non-crystalline In–Ga–Zn oxide with [In]:[Ga]:[Zn] = 1:3:6, Zn atom (with a share of the trapped electrons; neighbours O at 1.97, 2.08 and 2.19 Å; nearest metal Ga at 2.56 Å; 1.3 Å from the defect) at an O vacancy (charge 0; the missing O was bonded to 1 Ga and 2 Zn; nearest metals Zn at 1.3 Å, Ga at 1.6 Å, Ga at 2.8 Å, Zn at 2.9 Å and Zn at 3.4 Å)
functional: HSE06 ΔSCF on r2SCAN geometries
remark: not checked against measurements; a learned potential made the glass
ΔE$_B$(Zn 2p) with respect to the pristine-film Zn average: 0.00 eV